First-principles data

| Compound | System | Method | Remark | Si 2p BE shift (reference: mean peak position inside defect-free 4H-SiC) [eV] |
|---|---|---|---|---|
| SiO2/4H-SiC(11-20) | Si atom (bonded to 3 O at 1.60 to 1.85 Å and 1 C at 1.88 Å; 2.5 Å from the defect's centre; 1.0 Å into the amorphous SiO2 from the interface) at an O vacancy (charge +2; 1.7 Å into the amorphous SiO2 from the interface) in a stack | r2SCAN ΔSCF on HSE06 geometries | atoms' shifts narrowly missed their lab check; one small model of the interface; a bond of the stack has broken; a final state kept from drawing electrons into an empty level; the frozen core made Si's shifts 12% too large in test molecules; includes this model's interface dipole | 3.80 |